{"compound": "CaTi4O9", "space_group": "P4/n", "method": "r2SCAN", "calculated band gap Eg [eV]": 3.03}
{"compound": "Ba3NiPt5", "space_group": "P-3m1", "method": "r2SCAN", "calculated band gap Eg [eV]": 0.00}